Computed values

We ran HSE06 hybrid DFT on Li on Al's site next to interstitial H in wurtzite AlN (space group P63mc) (charge 0, spin 1/2, about Cs symmetry, nucleus: Al with 4 N at 1.87 to 1.93 Å and 1 Li at 2.62 Å, 1.93 Å from the atom with the most spin) (remark: the isotropic part lacks core polarization) and found that its smallest-magnitude principal value of the ²⁷Al hyperfine tensor is -20.0 MHz, its principal ²⁷Al hyperfine coupling of second-largest magnitude is -24.5 MHz and its largest-magnitude principal value of the ²⁷Al hyperfine tensor is -25.2 MHz.

When carbon substituting for oxygen paired with zirconium substituting for aluminum (CO–ZrAl) in alpha-Al₂O₃ (charge 0, spin 1/2, about C1 symmetry, nucleus: Al with 5 O at 1.83 to 2.07 Å and 1 C at 1.94 Å, 1.94 Å from the atom with the most spin) is calculated with HSE06 hybrid DFT (remark: the isotropic part lacks core polarization), the smallest-magnitude principal value of the ²⁷Al hyperfine tensor is -22.6 MHz, the principal ²⁷Al hyperfine coupling of second-largest magnitude is -29.4 MHz and the largest-magnitude principal value of the ²⁷Al hyperfine tensor is -29.8 MHz.